DFT results

BEEF-vdW on rev-vdW-DF2 geometries predicts that an ordered monolayer of the amine C18H39N (R-NH2 → RNH2*, R = octadecyl) on pristine (110) face of RuO₂ (2.55 molecules per nm², 1 per cell) (remark: not checked against measurements; r2SCAN+rVV10's magnetism here may be an artefact) has a work function of the uncoated surface of 5.78 eV.
r2SCAN+rVV10 on rev-vdW-DF2 geometries predicts that an ordered monolayer of the phosphonic acid C18H39O3P (R-PO(OH)2 → RPO3H* + ½ H2, R = octadecyl) on clean Pt(111) single-crystal surface (5 molecules per nm², 1 per cell) (remark: not checked against measurements) has a work function of the uncoated surface of 5.84 eV.
BEEF-vdW on rev-vdW-DF2 geometries gives an ordered monolayer of the amine C6H7N (R-NH2 → RNH2*, R = phenyl) on bare Ta(110) (4.35 molecules per nm², 2 per cell) (remark: not checked against measurements) a work function of the uncoated surface of 5.01 eV.
rev-vdW-DF2 predicts that an ordered monolayer of the amine C6H7N (R-NH2 → RNH2*, R = phenyl) on clean Cu(110) single-crystal surface (4.46 molecules per nm², 2 per cell) (remark: not checked against measurements) has a work function of the uncoated surface of 4.73 eV.
BEEF-vdW on rev-vdW-DF2 geometries predicts that an ordered monolayer of the phosphonic acid C11H25O4P (R-PO(OH)2 → RPO3H* + ½ H2, R = 11-hydroxyundecyl) on bare Al(111) (4.15 molecules per nm², 2 per cell) (remark: not checked against measurements) has a work function of the uncoated surface of 4.27 eV.
r2SCAN+rVV10 on rev-vdW-DF2 geometries predicts that an ordered monolayer of the phosphonic acid C11H25O4P (R-PO(OH)2 → RPO3H* + ½ H2, R = 11-hydroxyundecyl) on clean Ir(111) single-crystal surface (5.24 molecules per nm², 1 per cell) (remark: not checked against measurements) has a work function of the uncoated surface of 5.64 eV.
BEEF-vdW on rev-vdW-DF2 geometries predicts that an ordered monolayer of the amine C8H19N (R-NH2 → RNH2*, R = octyl) on bare Ti(0001) (5.39 molecules per nm², 2 per cell) (remark: not checked against measurements; r2SCAN+rVV10's magnetism here may be an artefact) has a work function of the uncoated surface of 4.53 eV.